- NiPtSi₂ (#11), isolated Bi impurity: DFT (r2SCAN) (remark: it replaces Si; with a chemical potential of -0.37 eV for the replaced atom) heat of solution from its element 2.03 eV
- V3Au2 (I4/mmm), dilute Mn solute: DFT (r2SCAN) (remark: it replaces Au; with a chemical potential of -0.21 eV for the replaced atom) heat of solution from its element 0.02 eV
- niobium (#229), isolated Al impurity: DFT (r2SCAN) (remark: it replaces Nb) heat of solution from its element -0.75 eV, heat of solution at saturation 0.29 eV, change of volume -2.4 Å³ per solute atom, strongest binding with a neighbouring vacancy 0.35 eV
- ε-tantalum nitride (#189), dilute Ba_{Ta}: DFT (r2SCAN) (remark: with a chemical potential of -1.69 eV for the replaced atom) heat of solution from its element 3.81 eV
- Ir₃Si₄ (#62), dilute B_{Si}: DFT (r2SCAN) (remark: with a chemical potential of -0.45 eV for the replaced atom) heat of solution from its element 0.35 eV
- CaPdIn₂ (#63), isolated Mg impurity: DFT (r2SCAN) (remark: it replaces In; with a chemical potential of -0.55 eV for the replaced atom) heat of solution from its element -0.30 eV
- Zr₃AlN (#63), isolated Mg impurity: DFT (r2SCAN) (remark: it replaces Al; with a chemical potential of -1.34 eV for the replaced atom) heat of solution from its element 0.33 eV
- TaMoN (#129), isolated Ba impurity: DFT (r2SCAN) (remark: it replaces Ta; with a chemical potential of -1.63 eV for the replaced atom) heat of solution from its element 3.93 eV
- α-Sn (Fd-3m), dilute Si solute: DFT (r2SCAN) (remark: it replaces Sn) heat of solution from its element 0.53 eV, heat of solution at saturation 0.53 eV, change of volume -17.9 Å³ per solute atom
- epsilon-Cu₃Sn (#59), isolated Ca impurity: DFT (r2SCAN) (remark: it replaces Sn; with a chemical potential of 0.0 eV for the replaced atom) heat of solution from its element 0.10 eV
- B2 FeCo (#221), isolated Pt impurity: DFT (r2SCAN) (remark: it replaces Co; with a chemical potential of -0.33 eV for the replaced atom) heat of solution from its element -0.09 eV
- ZrSi2 (Cmcm), dilute V solute: DFT (r2SCAN) (remark: it replaces Zr; with a chemical potential of -1.97 eV for the replaced atom) heat of solution from its element 0.01 eV
- La₂Zn₆Ge₃ (#189), isolated Hf impurity: DFT (r2SCAN) (remark: it replaces La; with a chemical potential of -2.62 eV for the replaced atom) heat of solution from its element 0.24 eV
- Zr₆CoGa₂ (#189), isolated P impurity: DFT (r2SCAN) (remark: it replaces Co; with a chemical potential of -0.64 eV for the replaced atom) heat of solution from its element -3.38 eV
- Zr₃Ge (#86), isolated Ga impurity: DFT (r2SCAN) (remark: it replaces Ge; with a chemical potential of -2.42 eV for the replaced atom) heat of solution from its element -1.52 eV
- SmRhSn (#189), isolated Cu impurity: DFT (r2SCAN) (remark: it replaces Rh; with a chemical potential of -1.03 eV for the replaced atom) heat of solution from its element -0.17 eV
- Mn₃Sn₂ (#62), isolated Se impurity: DFT (r2SCAN) (remark: it replaces Sn; with a chemical potential of -0.08 eV for the replaced atom) heat of solution from its element -0.26 eV
- W2C (P-31m), dilute Mg solute on W's site: DFT (r2SCAN) (remark: with a chemical potential of 0.0 eV for the replaced atom) heat of solution from its element 0.01 eV
- Ti3InN (Pm-3m), dilute Al solute: DFT (r2SCAN) (remark: it replaces In; with a chemical potential of -0.47 eV for the replaced atom) heat of solution from its element -0.72 eV
- NiPd₃Si₄ (#11), isolated Ta impurity: DFT (r2SCAN) (remark: it replaces Pd; with a chemical potential of -1.02 eV for the replaced atom) heat of solution from its element 0.00 eV
- Pt2Te3 (R-3m), dilute W solute: r2SCAN+rVV10 (remark: it replaces Pt; with a chemical potential of -0.31 eV for the replaced atom) heat of solution from its element 1.66 eV
- Ti₆Sn₂O (#164), isolated Si impurity: DFT (r2SCAN) (remark: it replaces Sn; with a chemical potential of -1.06 eV for the replaced atom) heat of solution from its element -1.32 eV
- CaMg₂Au (#63), isolated Sn impurity: DFT (r2SCAN) (remark: it replaces Au; with a chemical potential of -1.71 eV for the replaced atom) heat of solution from its element -0.98 eV
- Ru₅Si₃ (#55), isolated P impurity: DFT (r2SCAN) (remark: it replaces Si; with a chemical potential of -1.32 eV for the replaced atom) heat of solution from its element -1.55 eV